Simulation summary

Nb3PN [Cmcm] by r2SCAN -> states at the Fermi level per eV per atom of its element (Nb 4d) 0.58, states at the Fermi level per eV per atom of its element (P 3p) 0.13, states at the Fermi level per eV per atom of its element (N 2p) 0.082
C11H16Cl2N2O2Zn [P-1] by r2SCAN+rVV10 shifted to the HSE06 gap -> refractive index at long wavelengths 1.77, electronic permittivity 3.12, refractive index at 589 nm 1.82, birefringence at long wavelengths 0.300, birefringence at 589 nm 0.366, Abbe number 17
V4Mo3Ir [P4/mmm] by r2SCAN -> states at Fermi level with spin-orbit coupling 0.56 per eV per atom
CuCr2S4 [Fd-3m] by r2SCAN -> elastic constant (C11) 149 GPa, elastic constant (C12) 71.7 GPa, elastic constant (C44) 44.9 GPa
KAg2MnCl6 [P1] by r2SCAN+U+rVV10 -> formation energy -1.20 eV per atom
C7H7ClCoN2O4 [C2/c] by r2SCAN+rVV10 -> electron mass (along c) 3.8 m_e
wurtz-stannite Ag2ZnSiS4 by r2SCAN shifted to the HSE06 gap -> refractive index at long wavelengths 2.37, electronic permittivity 5.61, refractive index at 589 nm 2.49, birefringence at long wavelengths 0.083, birefringence at 589 nm 0.092, onset of direct absorption at 1 per μm 2.98 eV
TlAg2OsCl8 [P-1] by r2SCAN+rVV10 -> sizes of spin moments (with spin-orbit coupling, Os) 1.28 μB
Ca3CeV4O12 [Pm] by r2SCAN+U -> site moments (Ce) 0.81 μB
Ni2RuZnC [P4/mmm] by r2SCAN -> field gradient Vzz (C) -0.70 ×10²¹ V/m², field gradient's asymmetry (C) 0.00
La3Fe2Si7 [Cmmm] by r2SCAN -> calculated band gap 0.00 eV
RbCr5Te8 [C2/m] by r2SCAN+rVV10 -> states at the Fermi level per eV per atom of its element (Cr 3d) 0.24, states at the Fermi level per eV per atom of its element (Te 5s) 0.013, states at the Fermi level per eV per atom of its element (Te 5p) 0.23
C16H20CoN14S2 [P-1] by r2SCAN+rVV10 -> electron density of states mass 11 m_e, effective density of conduction states at 300 K 9.3e+20 per cm³, distance to the next conduction band of its spin 1.59 eV, distance to the conduction bottom of the other spin 1.61 eV, hole density of states mass 13 m_e, effective density of valence states at 300 K 1.2e+21 per cm³
CoSbF5 [C2/c] by r2SCAN+U -> calculated band gap 3.79 eV
Sc4PdAgZn2 [R-3m] by r2SCAN -> permittivity at 633 nm (ε1) -1.6, permittivity at 633 nm (ε2) 8.5
MgVSiO5 [P1] by HSE06 -> calculated band gap 2.94 eV